an N vacancy with added F near the interface of HfO2 on GaN(0001) (1.5 Å into the GaN from interface 1, the Ga face, (0001), of GaN against HfO2) was studied in HSE06 (remark: one site in one model; includes a wider rearrangement of the stack; its depth differs with its charge; this method missed its lab check), where its E(+2/0) − E_V, with E_V of GaN equals 2.59 eV.
Al2O3/GaN(0001) interface with a nearby nitrogen vacancy (Al2O3/GaN interface 2, nitrogen-polar (000-1) orientation of the GaN, 6.2 Å into the GaN) was studied in r2SCAN (remark: one site in one model; one charge is only metastable; the same calculation in HSE06 missed its lab check), where its E(+3/+2) − E_V, with E_V of GaN equals -0.15 eV, its E(+3/+1) − E_V, with E_V of GaN equals -0.16 eV, its E(+2/+1) − E_V, with E_V of GaN equals -0.17 eV and its E(0/-1) − E_V, with E_V of GaN equals 2.52 eV.